First-principles data

monoclinic rubidium iodide RbI<sub>7</sub> in Pc by HSE06 → theoretical electronic band gap 2.08 eV
BaSc2Ti3Ru4 in P4/nmm by r²SCAN → theoretical electronic band gap 0.00 eV
α-B in R-3m by r²SCAN → theoretical electronic band gap 1.61 eV; vs experimental value: B (β-rhombohedral, R-3m): band gap 1.5 eV (approximate)
ZnBe2N2 in P-3m1 by HSE06 → theoretical electronic band gap 4.67 eV
orthorhombic RaZnOSe in Cmcm by DD-r²SCANH with spin-orbit coupling → theoretical electronic band gap 3.29 eV
ScAl3O6 in R3 by HSE06 → theoretical electronic band gap 7.15 eV
orthorhombic perovskite NaMgH<sub>3</sub> by HSE06 → theoretical electronic band gap 4.54 eV
rhombohedral BaTiO<sub>3</sub> in R3m by HSE06 → theoretical electronic band gap 3.83 eV; vs experimental value: BaTiO3 (P4mm): band gap 3.3 eV (n-type)